DFT results

BaCaTi2O6 (P4/mmm), +0.5% [110] uniaxial strain by rigid-ion Morse (force field) -> volume per atom 12.1 Å³ per atom
MnRh3B2C2 (P-6m2), -2.4% [0001] uniaxial strain by LDA -> volume per atom 9.3 Å³ per atom
InGaTe2 (I222), +1% [100] uniaxial strain by PBE -> volume per atom 31.1 Å³ per atom
VWN2 (Pmm2), -0.8% [001] uniaxial strain by LAK -> volume per atom 9.5 Å³ per atom